Simulation summary

Compound	Symmetry	Case	Method	Remark	Result
MgAl2O4	I41/amd	Fe substituting for Mg, 1 in 4	PBEsol+SOC	-	net spin magnetic moment per cell 3.999 Bohr magnetons; largest on-site spin moment 3.466 Bohr magnetons; maximum absolute local orbital moment 0.083 Bohr magnetons
CdInPS	#160	substitutional Au impurity at the Cd site (Au_Cd), 1 in 7	DFT (r2SCAN)	doubtful	net spin magnetic moment per cell 0.248 Bohr magnetons; largest on-site spin moment 0.050 Bohr magnetons
chalcopyrite magnesium silicon arsenide	-	substitutional Cl impurity at the As site (Cl_As), 3.12% Cl	TM	doubtful: the cell's symmetry or starting geometry may have kept it from a lower structure	net spin magnetic moment per cell 1.997 Bohr magnetons; largest on-site spin moment 0.227 Bohr magnetons
LiO8Sb3	#14	substitutional Pd impurity at the Li site (Pd_Li), 1 in 4	DFT-PBEsol	doubtful: the moment doesn't fit the electron count, so bands are partly filled on this k-mesh	net spin magnetic moment per cell 1.78 Bohr magnetons; largest on-site spin moment 1.161 Bohr magnetons
AlF5Mn	#63	substitutional Si impurity at the Al site (Si_Al), 1 in 6	DFT-PBEsol	doubtful: the moment doesn't fit the electron count, so bands are partly filled on this k-mesh	net spin magnetic moment per cell 29.11 Bohr magnetons; largest on-site spin moment 4.166 Bohr magnetons
CaRuO4	I41/amd	Ir substituting for Ru, 1 in 8	DFT (r2SCAN)	-	net spin magnetic moment per cell 1 Bohr magnetons; largest on-site spin moment 0.890 Bohr magnetons
Ag2MnS4Sn	#82	substitutional Al impurity at the Sn site (Al_Sn), 1 in 4	DFT-PBEsol	doubtful	net spin magnetic moment per cell 0.001 Bohr magnetons; largest on-site spin moment 3.847 Bohr magnetons
monoclinic rubidium molybdate	-	substitutional Cl impurity at the O site (Cl_O) (site 1 of 3), 1 in 16	DFT (LDA)	-	net spin magnetic moment per cell 1 Bohr magnetons; largest on-site spin moment 0.595 Bohr magnetons
BaO8V3	#11	substitutional Mn impurity at the vanadium site (Mn_V) (site 1 of 3), 1 in 12	DFT (r2SCAN)	-	net spin magnetic moment per cell 6 Bohr magnetons; largest on-site spin moment 2.472 Bohr magnetons
B20 CoSi	P213	V substituting for Co, 1 in 16	MS-PBEl	doubtful: the moment doesn't fit the electron count, so bands are partly filled on this k-mesh	net spin magnetic moment per cell 3.4 Bohr magnetons; largest on-site spin moment 1.302 Bohr magnetons
Sr2Cu2HfSe5	C2/m	Co substituting for Cu, 16.7% Co	SOGGA	-	net spin magnetic moment per cell 2 Bohr magnetons; largest on-site spin moment 1.767 Bohr magnetons
tetragonal tungstic oxide	#130	substitutional Al impurity at the W site (Al_W), 1 in 8	DFT (r2SCAN)	doubtful	net spin magnetic moment per cell 3 Bohr magnetons
Cd3Mg3S2Se4	#156	substitutional Al impurity at the Cd site (Al_Cd) (next to 3 S and 1 Se), 1 in 12	hybrid DFT (HSE06)	doubtful	net spin magnetic moment per cell 0.000 Bohr magnetons; largest on-site spin moment 0.000 Bohr magnetons
AmCO5Rb	#194	substitutional Hf impurity at the Am site (Hf_Am), 1 in 6	PBEsol+U	-	net spin magnetic moment per cell 20.12 Bohr magnetons; largest on-site spin moment 3.367 Bohr magnetons
F8LaPd2	#12	substitutional Rh impurity at the Pd site (Rh_Pd), 1 in 6	DFT-PBEsol	-	net spin magnetic moment per cell 0.018 Bohr magnetons; largest on-site spin moment 0.358 Bohr magnetons
BiBrCa4Te2	#139	substitutional Sb impurity at the Te site (Sb_Te), 1 in 10	DFT-PBEsol	doubtful	net spin magnetic moment per cell 0.142 Bohr magnetons; largest on-site spin moment 0.023 Bohr magnetons